DFT results

## zirconium vanadium gallium nitride ZrV2GaN (Cmcm)
optPBE-vdW results
electronic density of states near the Fermi level (within about 0.4 eV): 0.806 states/eV per atom
mixing energy relative to Zr3GaN and V3GaN in the Cmcm structure: 84.01 meV/atom